{"formula": "gaseous ScH2(NH2)", "case": "name: amidodihydridoscandium", "xc": "ωB97X-D3(BJ)", "scandium–hydrogen distance (centre to ligand) [Å]": 1.840, "d(Sc–N) [Å]": 1.960, "θ_H-Sc-H [°]": 122, "θ(H–Sc–N) [°]": 119}